DFT results

RPBE//rev-vdW-DF2 gives the reaction RhH(PF3)4* → RhH(PF3)3* + PF3* on Rh(111) precovered with 5.7 NH per nm² (1.57 nm² cell) (remark: any barrier to entering the layer is left out) a transition-state energy relative to the gas-phase reactant of 2.13 eV. RPBE//rev-vdW-DF2 predicts that the surface reaction CH3CH(CH3)OH_ads → CH3CH(CH3)O_ads + H_ads on Ru(0001) with 2.0 × 10¹⁴ cm⁻² of preadsorbed CH2CHCHCH2 (1.02 nm² surface supercell) (remark: any barrier to entering the layer is left out) has a transition-state energy relative to the gas-phase reactant of 0.98 eV. optB88-vdW//rev-vdW-DF2 gives the elementary step N2H4* → NH2NH* + H* on Cl-covered Mo(321) with 7.2 preadsorbed Cl atoms per nm² (1.11 nm² surface supercell) (remark: the same calculation in rev-vdW-DF2 missed its lab check on clean surfaces' barriers; any barrier to entering the layer is left out) a transition-state energy relative to the gas-phase reactant of -1.04 eV. rev-vdW-DF2 predicts that the reaction SiH4* → SiH3* + H* on Ir(211) precovered with 14.6 F per nm² (1.09 nm² cell) (remark: this method missed its lab check on clean surfaces' barriers; the layer has a lower arrangement that the search missed; counts from the reactant's rearranged layer; the top may be too high, as its layer is in a higher form than the reactant's; the barrier may be too low, as DFT didn't follow the whole path; any barrier to entering the layer is left out) has a transition-state energy relative to the gas-phase reactant of 0.11 eV.